A surface O atom (bonded to 4 Mg, and to Mo of the adsorbate; 0.5 Å above the adsorbate-free surface's top heavy atom) beside intact adsorbed MoF6 on pristine MgO(100) (coverage 0.71 per nm²) was studied in r²SCAN on r²SCAN+rVV10 geometries (remark: a bond of the surface opens), where its ground-state partial charge on O from Bader analysis equals -1.29 e.

A surface O atom (bonded to H and 2 Zr, and to Ta of the adsorbate; 0.1 Å above the adsorbate-free surface's top heavy atom) beside the adsorbed product of the step O-H* + Ta(NtBu)(NEt2)3 → O-Ta(NtBu)(NEt2)2* + HNEt2 on hydroxylated m-ZrO2(001) at a bridging OH coverage of 7.5 nm⁻² (coverage 0.93 per nm²) was studied in r²SCAN on r²SCAN+rVV10 geometries (remark: the product may have lower forms), where its ground-state partial charge on O from Bader analysis equals -1.34 e and its QTAIM charge of O in the presence of the core hole, including the hole's charge equals -0.85 e.

Within r²SCAN, Mg on Hf's site next to W on Hf's site in monoclinic HfO2 [P21/c] (charge 0) is found to have a net atomic charge from Bader analysis for one O atom 1.2 Å from the center of the defect of -1.20 e, a net atomic charge from Bader analysis for one O atom 1.4 Å from the center of the defect of -1.11 e, a net atomic charge from Bader analysis for one O atom 2.4 Å from the center of the defect of -1.17 e, a net atomic charge from Bader analysis for one O atom 2.5 Å from the center of the defect of -1.32 e, a 2-atom average of the O net atomic charge (Bader) at 2.7 Å from the defect center of -1.33 e and a net atomic charge from Bader analysis for one O atom 3.0 Å from the center of the defect of -1.38 e.

An O atom (in CH5O3Si; bonded to H and O; accepting an H bond from O, donating an H bond to O) of the adsorbed product of the step O-SiH2Me* + O3 → O-SiHMe(OOOH)* (earlier: SiH3Me binds at O-H and loses H as H2) on α-cristobalite SiO2(101) slab with single (Q3) silanols at a coverage of 4.9 nm⁻² (coverage 0.61 per nm²) was studied in r²SCAN on r²SCAN+rVV10 geometries (remark: the product may have lower forms; less sure, as electrons probably drifted into a level that the hole pulls down), where its QTAIM charge of O in the presence of the core hole, including the hole's charge equals -0.39 e and its screening electrons gained by the adsorbate with the core hole (Bader count, which overstates charge transfer) equals 0.11.

An O atom (bonded to C; one of 3 alike) of intact adsorbed dicobalt hexacarbonyl tert-butylacetylene on bare α-Al2O3(0001) (coverage 0.73 per nm²) was studied in r²SCAN on r²SCAN+rVV10 geometries (remark: a bond of the surface opens), where its ground-state partial charge on O from Bader analysis equals -1.14 e and its range of initial-state O 1s core-level shifts among like atoms (max − min) equals 0.11 eV.